Formula  Case  Method  Remark  Segregation energy from a substitutional site in bulk Mo (negative if bound) [eV]
La at the Σ3 (111)[1-10] symmetric tilt grain boundary of bcc Mo  solute at the most compressed Mo site of the GB, 1 atom per 0.69 nm²  r2SCAN  this method missed its lab check  -0.31